First-principles data

The (132) surface plane of Pd₃Au₃Zn₂Al₄ in Immm was studied in r2SCAN, where its work function Φ equals 4.80 eV.

The (001) surface plane of Ti₂BN in Pmmm (slab: large) was studied in RPBE, where its ΔE_H (RPBE) equals 0.07 eV.

Zn₅SbO₇F in P2₁3 was studied in HSE06, where its E_f equals -1.62 eV per atom.

Within r2SCAN+U, La2CoGaO6 in R-3 is found to have a magnetization M of 0.00 μB per atom.

Cs2Na10Pt13Cu10 in C2/m was studied in r2SCAN, where its volume per atom equals 19.0 A^3/atom.

Cu₂SiSe₂S in Cc was studied in HSE06, where its calculated bandgap energy equals 1.67 eV.

Within r2SCAN+rVV10, Pt2Bi in P63/mmc is found to have a magnetization M of 0.00 μB per atom.

NbGaSi in Fdd2 was studied in r2SCAN, where its volumetric mass density equals 6.80 g/cm^3, its decomposition energy ΔEd (compound minus competing phases) equals 96 meV atom⁻¹, its E_coh per atom equals 5.03 eV per atom and its DOS at the Fermi level equals 0.30 per eV per atom.

Within r2SCAN, Zr₃Ag₂Zn₂ in I4/mmm is found to have a shear modulus of 38 GPa and a Young's modulus of 103 GPa.

SrLaMg₂O₃F₃ in Pmc2₁ was studied in HSE06, where its calculated bandgap energy equals 6.23 eV.

CuMg₃AlTe₅ in P2₁ was studied in r2SCAN+rVV10, where its volumetric mass density equals 4.32 g/cm^3, its decomposition energy ΔEd (compound minus competing phases) equals 26 meV atom⁻¹ and its E_coh per atom equals 3.33 eV per atom.

Within a learned potential, on a structure that the potential relaxed and DFT didn't, In2HfO2 in R-3m is found to have a volume of the MLFF-optimized structure without DFT optimization of 20.69 A^3/atom, a MLIP formation energy (MLIP-relaxed structure, no DFT relaxation) of -2.056 eV per atom and a MLIP energy above competing phases (MLIP-relaxed structure, no DFT relaxation) of 288 meV atom⁻¹.